Calculations on Na2CaMgAs2 [P-4m2] with DFT (PBEsol) yield a C33 of 57.11 GPa, a C44 of 6.57 GPa, a ν_VRH of 0.307, a polycrystalline longitudinal sound velocity of 4.072 km/s, a speed of sound (shear waves, polycrystal) of 2.149 km/s and a Debye characteristic temperature from elastic data of 242.4 K.

With DFT (PBEsol), we obtain for GaB3N3As [P3m1] a C33 of 589.0 GPa, a C44 of 124.3 GPa, a ν_VRH of 0.277, a Vickers hardness HV from an empirical formula of 17.12 GPa, a polycrystalline longitudinal sound velocity of 8.563 km/s and a speed of sound (shear waves, polycrystal) of 4.757 km/s.

With HSE03, we obtain for Cr3MnSn2 [P4mm] a C33 of 307.3 GPa, a C44 of 83.16 GPa, a ν_VRH of 0.300, a polycrystalline longitudinal sound velocity of 5.916 km/s, a speed of sound (shear waves, polycrystal) of 3.161 km/s and a Debye characteristic temperature from elastic data of 437.6 K.

Calculations on Ba2Ta2Se2OF2 [I4/mmm] with DFT (PBEsol) yield a C33 of 94.54 GPa, a C44 of 42.36 GPa, a ν_VRH of 0.280, a polycrystalline longitudinal sound velocity of 4.165 km/s, a speed of sound (shear waves, polycrystal) of 2.303 km/s and a Debye characteristic temperature from elastic data of 286.7 K.

Calculations on Sc2PdAl6 [P-3m1] with DFT (PBEsol) yield a C33 of 124.6 GPa, a C44 of 26.15 GPa, a ν_VRH of 0.329, a polycrystalline longitudinal sound velocity of 6.158 km/s, a speed of sound (shear waves, polycrystal) of 3.107 km/s and a Debye characteristic temperature from elastic data of 400.3 K.

With DFT (LDA), we obtain for LiSrAs [P-6m2] a C33 of 97.35 GPa, a C44 of 21.03 GPa, a ν_VRH of 0.220, a polycrystalline longitudinal sound velocity of 4.578 km/s, a speed of sound (shear waves, polycrystal) of 2.744 km/s and a Debye characteristic temperature from elastic data of 319.3 K.

Calculations on Zr2SnS2Se4 [P3m1] with rVV10 yield a C33 of 40.33 GPa, a C44 of 9.65 GPa and a ν_VRH of 0.257.

Calculations on GaGeSb [P-3m1] with DFT (PBEsol) yield a C33 of 108.9 GPa, a C44 of 29.25 GPa, a ν_VRH of 0.259, a Vickers hardness HV from an empirical formula of 4.706 GPa, a polycrystalline longitudinal sound velocity of 4.191 km/s and a speed of sound (shear waves, polycrystal) of 2.389 km/s.

Calculations on NbRu3Si2 [P4/mmm] with DFT (PBEsol) yield a C33 of 397.1 GPa, a C44 of 86.33 GPa, a free-carrier plasma energy averaged over all directions of 5.789 eV, an ab-plane unscreened plasma frequency of 6.739 eV, an unscreened plasma frequency along c of 3.116 eV and a ρ0λ averaged over transport directions of 9.213 10⁻¹⁶ Ω m².

Calculations on Y4Te3 [R-3m] with DFT (PBEsol) yield a C33 of 89.67 GPa, a C44 of 43.53 GPa, a ν_VRH of 0.295, a polycrystalline longitudinal sound velocity of 4.048 km/s, a speed of sound (shear waves, polycrystal) of 2.182 km/s and a Debye characteristic temperature from elastic data of 235.2 K.

Calculations on RbAlPH [P63mc] with B3LYP+SOC yield a C33 of 57.11 GPa, a C44 of 22.45 GPa, a ν_VRH of 0.223, a polycrystalline longitudinal sound velocity of 5.248 km/s, a speed of sound (shear waves, polycrystal) of 3.134 km/s and a Debye characteristic temperature from elastic data of 366.0 K.

Calculations on Nb3Te2 [I4/mmm] with HSE06+D3(BJ) yield a C33 of 113.0 GPa, a C44 of 30.39 GPa and a ν_VRH of 0.255.

With hybrid DFT (HSE06), we obtain for YHfAs [P4/nmm] a C33 of 197.1 GPa, a C44 of 64.62 GPa, a ν_VRH of 0.253, a polycrystalline longitudinal sound velocity of 4.602 km/s, a speed of sound (shear waves, polycrystal) of 2.648 km/s and a Debye characteristic temperature from elastic data of 312.7 K.

Calculations on Sc2Ag3 [I4/mmm] with DFT (PBEsol) yield a C33 of 137.5 GPa, a C44 of 49.01 GPa, a free-carrier plasma energy averaged over all directions of 4.140 eV, an ab-plane unscreened plasma frequency of 4.196 eV, an unscreened plasma frequency along c of 4.026 eV and a ρ0λ averaged over transport directions of 12.90 10⁻¹⁶ Ω m².

With DFT (PBEsol), we obtain for Pt3B2 [R-3c] a C33 of 280.3 GPa, a C44 of 143.2 GPa, a ν_VRH of 0.349, a polycrystalline longitudinal sound velocity of 4.837 km/s, a speed of sound (shear waves, polycrystal) of 2.332 km/s and a Debye characteristic temperature from elastic data of 340.3 K.

With DFT (PBEsol), we obtain for Nb2RuAl3 [P63/mmc] a C33 of 279.5 GPa, a C44 of 107.8 GPa, a ν_VRH of 0.275, a polycrystalline longitudinal sound velocity of 6.746 km/s, a speed of sound (shear waves, polycrystal) of 3.761 km/s and a Debye characteristic temperature from elastic data of 502.8 K.

Calculations on WMoTaC3 [P-6] with DFT (PBEsol) yield a C33 of 876.6 GPa, a C44 of 223.3 GPa, a ν_VRH of 0.238, a polycrystalline longitudinal sound velocity of 7.151 km/s, a speed of sound (shear waves, polycrystal) of 4.191 km/s and a Debye characteristic temperature from elastic data of 630.5 K.

Calculations on NaSnGaF6 [P3] with rVV10 yield a C33 of 35.50 GPa, a C44 of 13.21 GPa, a ν_VRH of 0.243, a polycrystalline longitudinal sound velocity of 3.389 km/s, a speed of sound (shear waves, polycrystal) of 1.974 km/s and a Debye characteristic temperature from elastic data of 273.8 K.

With DFT (r2SCAN), we obtain for Ta4Mo3 [I4/mmm] a C33 of 352.5 GPa, a C44 of 37.28 GPa, a ν_VRH of 0.390, a polycrystalline longitudinal sound velocity of 4.625 km/s, a speed of sound (shear waves, polycrystal) of 1.966 km/s and a Debye characteristic temperature from elastic data of 258.3 K.

With DFT (PBEsol), we obtain for ordered Mg0.25Cd0.75Te [I-42m] a C33 of 50.76 GPa, a C44 of 18.58 GPa, a ν_VRH of 0.351, a polycrystalline longitudinal sound velocity of 3.295 km/s, a speed of sound (shear waves, polycrystal) of 1.579 km/s and a Debye characteristic temperature from elastic data of 163.2 K.

Calculations on CsNa2CuO2 [I4/mmm] with DFT (PBEsol) yield a C33 of 52.58 GPa, a C44 of 2.29 GPa and a ν_VRH of 0.395.

Calculations on Li3AsO4 [I-42m] with hybrid DFT (HSE06) yield a C33 of 101.9 GPa, a C44 of 62.07 GPa, a ν_VRH of 0.256, a polycrystalline longitudinal sound velocity of 6.317 km/s, a speed of sound (shear waves, polycrystal) of 3.618 km/s and a Debye characteristic temperature from elastic data of 548.1 K.

With HSE12s, we obtain for LaRuCuB2 [I-4m2] a C33 of 177.5 GPa, a C44 of 60.22 GPa, a ν_VRH of 0.253, a polycrystalline longitudinal sound velocity of 5.643 km/s, a speed of sound (shear waves, polycrystal) of 3.243 km/s and a Debye characteristic temperature from elastic data of 439.5 K.

Calculations on K2HgGeSe4 [I-42m] with DFT (PBEsol) yield a C33 of 68.37 GPa, a C44 of 6.93 GPa, a ν_VRH of 0.293, a polycrystalline longitudinal sound velocity of 2.712 km/s, a speed of sound (shear waves, polycrystal) of 1.467 km/s and a Debye characteristic temperature from elastic data of 162.5 K.